Calculated properties

At the r²SCAN level, Hf2TiRh9 (P4/mmm, No. 123) shows a modulus of elasticity in shear of 127 GPa, a modulus of elasticity in tension of 326 GPa, a lateral contraction ratio ν of 0.28, a density ρ of 12.6 g/cc, a hydrostatic bulk modulus of 243 GPa and a universal anisotropy index (5G_V/GR + KV/KR − 6) of 0.51.

According to r²SCAN, CaZnSn (P63mc) has a modulus of elasticity in shear of 41.3 GPa, a modulus of elasticity in tension of 98.0 GPa, a lateral contraction ratio ν of 0.19, a density ρ of 5.26 g/cc, a hydrostatic bulk modulus of 50.3 GPa and a universal anisotropy index (5G_V/GR + KV/KR − 6) of 0.32.